Calculated properties

GaPtRh₂ (#123), on the lattice of Rh2PtSn | DFT-PBEsol | basal-plane ρλ: 8.658 10⁻¹⁶ Ω m² | ρ × λ parallel to the c axis: 7.454 10⁻¹⁶ Ω m²
HfSnSi₂O₇ (#5) | DFT-PBEsol | average electron effective mass: 1.16 m₀